{"formula": "La2Rh2Au", "sg": "P4/mbm", "case": "(100) surface, 3.7 Å film", "xc": "SevenNet-l3i5 (machine-learned potential)", "surface formation energy [J m-2]": 0.81}